MoF$_{6}$ at Si-terminated MoSi$_{2}$(112) (tetragonal polymorph) precovered by 3.2 N(CH$_{3}$)$_{2}$ per nm², 1.24 nm² cell | r²SCAN+rVV10//rev-vdW-DF2 (remark: the same calculation in rev-vdW-DF2 missed its lab check on clean surfaces; a ligand has nearly left the adsorbed molecule) | change in adsorption energy relative to the clean surface (positive = weaker binding) -0.06 eV
La_i in amorphous Y$_{2}$O$_{3}$, Fermi level at mid-gap | DD-PBE0 on r²SCAN geometries (remark: not checked against measurements; a learned potential made the glass; this method may prefer other sites) | minimum-energy charge state q 3 e
AlN(0001) with 75% F coverage relative to the top-layer Al sites, C atom (bonded to 3 H and C; C-C 1.57 Å) of intact adsorbed ZnEt2, coverage 1.00 per nm² | r²SCAN+rVV10 (remark: the slab has an unscreened polarization field; at best metastable, as a reacted form is lower; a bond of the surface opens) | min. C-H bond distance 1.09 Å | largest bonded C–H distance 1.10 Å | z − z(top heavy atom of the adsorbate-free surface) 1.9 Å
ethyl-to-ethylidene step CpRu(CO)2Et* → CpRu(CO)2(CHCH3)* + H* on Ru(0001) with a precoverage of 5.0 C$_{2}$H$_{5}$ per square nanometre, 1.59 nm² cell | rev-vdW-DF2 (remark: the layer rearranges into a higher form than its reference, and a lower one may exist; the search may have missed a lower arrangement of the layer) | d(C–H) at the transition state for the bond being cleaved 1.50 Å | absolute value of the transition-state imaginary frequency, frozen slab 566 cm-1 | Q$_{ads}$^TS (Bader, net) -0.97 e | change in forward activation energy on including zero-point energy -0.15 eV
W diffusion in bulk Rh | RPBE (remark: the same calculation in r2SCAN missed its lab check) | activation energy for migration of the W–vacancy pair on Rh sites 2.28 eV
cubic ordered ZnSe$_{0.25}$S$_{0.75}$ [P$\bar{4}$3m], Zn-site Pb, an ordered alloy, with the pure elements as reservoirs | r²SCAN with HSE06 band edges (remark: not checked against measurements) | defect formation energy E^f for a mid-gap Fermi level 2.03 eV | defect charge state q (E$_{F}$ at midgap) 0.00 e
the aqueous cleavage of the Al-N bond of Al(OH)F(H2O)-NHAl(OH)2(H2O) (a cluster model of AlN) by HF2⁻, 3 further explicit waters, etchant at 1 mol/L, a path on which the metal first binds the new group | ωB97M-V/C-PCM//B3LYP-D4 (remark: this method missed its lab check; includes the metal's uptake of water; the metal may hold too few waters; forms with a further bridge, which can be much lower, were left out) | free energy of the pre-reaction complex with respect to the isolated reactants at 25 °C -35.0 kJ/mol | activation free energy ΔG‡ from the isolated reactants to TS1 at 25 °C (H transfer with formation of the Al-F bond) 13.0 kJ/mol | Gibbs free energy of the first intermediate (bond intact, new non-water ligand on the metal) relative to the separated reactants at 25 °C -56.1 kJ/mol | relative free energy of TS2 at 25 °C (Al-F bond formation, separated reactants taken as zero) -26.5 kJ/mol | ΔG(IM2) relative to isolated reactants (bond unbroken, new metal-bound group other than H₂O, T = 25 °C) -78.5 kJ/mol | Gibbs free energy change from the separated reactants to the product complex at 25 °C -107.7 kJ/mol
conversion of [As(C$_{2}$H$_{3}$O$_{2}$)(OH)$_{2}$] to [As(C$_{2}$H$_{3}$O$_{2}$)$_{2}$(OH)(H$_{2}$O)] by uptake of one C$_{2}$H$_{4}$O$_{2}$ molecule in water, ligand, in any protonation state: acetate | PBE0-D3(BJ)/SMD//B3LYP-D4 with 12 explicit outer waters (remark: not checked against measurements, and ωB97M-V/SMD's mean absolute error on binding constants is 2.5 log units) | common logarithm of the reaction equilibrium constant at 25 °C -6.0
amorphous In-Zn oxide (In:Zn = 1:1), Zn atom (bonded to 4 O; 2.67 Å from the defect) at interstitial H (charge -1; as H on metal; nearest metals Zn at 1.6 Å, In at 2.0 Å, Zn at 2.4 Å, Zn at 2.7 Å and Zn at 3.1 Å) | LAK on r²SCAN geometries (remark: such values missed their lab check; a learned potential made the glass; usually not the lowest form at this charge; includes a lasting rearrangement of the glass) | ⁶⁷Zn quadrupolar coupling constant C_Q 19.2 MHz
Nb solute atom at a CSL interface of Cu(111) and Ru(0001), one solute atom per 0.72 nm², matched at 13:12 surface cells, rotated by 16.1°, Ru strained by -2.7% and -2.7% | r2SCAN (remark: not checked against measurements; an idealized interface, with no sites tried inside the Ru) | solute binding energy at the most stable site relative to a substitutional site in bulk Cu, negative if bound -1.38 eV
amorphous In-Ga-Zn oxide (In:Ga:Zn = 2:1:3), O atom (bonded to 1 Ga and 3 Zn; 2.77 Å from the defect) at interstitial H (charge -1; as H on metal; nearest metals In at 1.8 Å, Ga at 1.9 Å, Zn at 2.5 Å, Zn at 3.2 Å and In at 3.3 Å) | HSE06 on r²SCAN geometries (remark: such values missed their lab check; a learned potential made the glass; usually not the lowest form at this charge; includes a lasting rearrangement of the glass) | C_Q(¹⁷O) 2.77 MHz
amorphous In-Zn-O with In:Zn = 5:1, nearest metal to an H on metal at interstitial H (charge -1) | HSE06 on r²SCAN geometries (remark: such values missed their lab check, which had only other elements; a learned potential made the glass; some sites aren't minima in HSE06; some sites include a lasting rearrangement of the glass; most sites probably have a lower form) | mean absolute nuclear quadrupole coupling constant C_Q of indium-115 across 25 sites where that atom is indium 245 MHz | magnitude of the ¹¹⁵In NQCC C_Q, lowest of 25 In-occupied sites 82 MHz | unsigned quadrupolar coupling C_Q of the ¹¹⁵In nucleus, greatest value among 25 sites where the species is In 502 MHz | spread (1 s.d.) in the absolute value of the nuclear quadrupole coupling constant C_Q of ¹¹⁵In among 25 sites where the atom is indium 95 MHz | size of the quadrupole coupling C_Q of ¹¹⁵In, mean over the 6 sites where it's bonded to 4 O and 1 H 234 MHz | size of the quadrupole coupling C_Q of ¹¹⁵In, mean over the 18 sites where it's bonded to 5 O and 1 H 235 MHz
aqueous cleavage of the Si-C bond of Si(OH)2F-CH2SiH3 (a cluster model of SiC or SiCO) by water (helped by ethylenediamine), 3 further explicit waters, etchant at 1 mol/L, associative path | PBE0-D3(BJ)/SMD//B3LYP-D4 (remark: this method missed its lab check) | free energy of activation ΔG$_{act}$ (25 °C, max. rise from reactants or any prior minimum) 119.3 kJ/mol | decadic logarithm of the Eyring–Polanyi rate per bond in s⁻¹ at 25 °C with etchant at 1 mol dm⁻³ -8.1
gas-phase dissociation ScCl2(OtBu) → ScCl(OtBu) + Cl | ωB97M-V//ωB97X-D3(BJ) (remark: not checked against measurements) | bond cleavage energy at 0 K 5.25 eV
amorphous 1:4:1 indium-gallium-zinc oxide, O atom (bonded to 1 In and 2 Ga at 1.87 to 2.13 Å), defect-free, quenched sample 5 | r²SCAN with semicore states (remark: such values missed their lab check; a learned potential made the glass) | C_Q(¹⁷O) 5.84 MHz
Mo2C [Pbcn], ζ-Fe2N-type structure, axes a < c < b, in tension along [001], other stresses relaxed | r2SCAN (remark: past the first instability in r2SCAN) | true tensile stress at 15% strain 35.3 GPa | true tensile stress at 17.5% strain 36.3 GPa | true tensile stress at 20% strain 36.9 GPa | true tensile stress at 22.5% strain 36.9 GPa | true tensile stress at 25% strain 36.3 GPa | true tensile stress at 27.5% strain 34.7 GPa
cubic ordered Ga$_{0.75}$Al$_{0.25}$P [P$\bar{4}$3m], Al-site Ag, an ordered alloy | DD-RSH-CAM | emission linewidth at 300 K for electron capture by the -1 charge state 0.25 eV
bare NiSi(010), in the setting Pnma, whose b is the shortest axis, surface Ni atom (bonded to 4 Si, and to Cl of the adsorbate; 0.2 Å above the adsorbate-free surface's top heavy atom; one of 2 alike) beside intact adsorbed GeCl4, coverage 0.89 per nm² | r²SCAN on r²SCAN+rVV10 geometries (remark: the thin slab distorts; the surface is metastable, as it has a lower form; partly dissociated, with a bond stretched by over 18%; at best metastable, as a reacted form is lower) | Q$_{Bader}$ of Ni (ground state) -0.29 e | QTAIM charge of Ni in the presence of the core hole, including the hole's charge 0.06 e
cerium-doped Hf$_{0.5}$Zr$_{0.5}$O$_{2}$ in the polar Pca2_1 phase, Ce on 6.25% of cation sites, (001) film at +3% biaxial strain, one quasi-random Hf15Zr15Ce2O64 cell, uniform polarization reversal with the polar and spacer layers swapping roles | r²SCAN+rVV10 (remark: this method missed its lab check; the path passes a structure below both polar states; real films switch at far lower fields) | homogeneous-switching coercive field from the path's steepest slope, forward 21.3 MV/cm | intrinsic coercive field from max. dE/dP along the path, backward switching 31.9 MV/cm
amorphous In-Ga-Zn oxide (In:Ga:Zn = 1:3:2), Zn atom (with a share of the trapped electrons; neighbours O at 1.93, 1.98 and 2.05 Å; nearest metal In at 2.56 Å; 2.19 Å from the defect) at an O vacancy holding one H (charge -1; as H on metal; the missing O was bonded to 2 In, 1 Ga and 1 Zn; nearest metals Ga at 2.1 Å, In at 2.2 Å, Zn at 2.2 Å, In at 2.4 Å and Zn at 3.2 Å) | HSE06 on r²SCAN geometries (remark: such values missed their lab check; a learned potential made the glass; it may ionize in a larger cell; metals trap two of the electrons, and in HSE06 such forms are almost never as stable as charge +1) | ⁶⁷Zn quadrupolar coupling constant C_Q 16.2 MHz | quadrupolar asymmetry 0.51
cubic ordered Mg$_{0.125}$Zn$_{0.875}$Se [F$\bar{4}$3m], Mg-site Nb, an ordered alloy | DD-RSH-CAM (remark: a charge may not be stable) | maximum stable charge state, q$_{max}$ 3 e
amorphous SiO2 with 1.4 free OH per nm², etch step (*O)3SiF + HF(g) + NH3(g) → (*O)2SiF2 + *OH + NH3(g) (HF breaking the Si-O back bond, with NH3 as the proton's relay), at the Si that starts bonded to F at 1.58, O at 1.62, O at 1.64 and O at 1.66 Å, whose 1.66 Å bond breaks, 1.45 nm² cell | r²SCAN+rVV10 (remark: this method missed its lab check on barriers; a barrierless path may exist; a higher saddle may lie on the way; one patch of a glass that a learned potential made; one site of one small amorphous model; the saddle covers only a later part of the step; the saddle covers only part of the step; the surface is metastable, as it has a lower form) | ΔE‡_rev (adsorbed products → TS) 0.87 eV
reaction Ni(EtCp)2(g) + 4 AlH3(N(CH3)3)(g) → NiAl3(s) + Al(EtCp)(g) + EtCpH(g) + 4 N(CH3)3(g) + 11/2 H2(g), EtCpH: 1-ethylcyclopentadiene | ωB97M(2) with measured sublimation enthalpies and rev-vdW-DF2's formation energy of the solid (remark: the same calculation in ωB97M-V missed its lab check) | reaction enthalpy at 298 K -0.17 eV
hydroxylated m-HfO$_{2}$($\bar{1}$11) with 2.3 terminal and 2.3 bridging OH groups per nm², band of the rock of CH2 bonded to two C (mixed with the rock of CH3 bonded to C; one mode per cell) at the reacting site after the step O-H* + Ru(EtCp)(dmpd) → O-Ru(EtCp)* + Hdmpd (dmpd = 2,4-dimethylpentadienyl), 1.3 nm² cell | rev-vdW-DF2 (remark: not checked against measurements; the product may have lower forms) | IR intensity per cell with the field normal to the surface 1.4 km/mol